formula; method; remark; reaction enthalpy at 298 K [kJ/mol]
the gas-phase silylation SiCl(CH3)3 + SiH4 → CH3Si(CH3)2SiH3 + HCl; CCSD(T)//ωB97X-D3(BJ); not checked against measurements; 117.8
gas-phase reaction TiBr4 + SiH4 → TiHBr3 + SiH3Br; ωB97M(2)//PBE0-D3(BJ); not checked against measurements; 108.2